Simulation summary

Crystal & Symmetry & System & Functional & Remark & m$_e$* [m_0] \\
\hline
tetragonal BiCuSeO & P4/nmm & -2% biaxial strain in the (110) plane & r2SCAN & doubtful & 0.21 \\
hexagonal MgBeSe$_2$ & P6$_3$mc & - & PBEsol & - & 0.20 \\
tetragonal Pb$_9$TiO$_{11}$ & P4 & - & PBE+D3(BJ) & - & 0.46 \\
ZnN2H4Te & P21 & - & LDA & - & 0.41 \\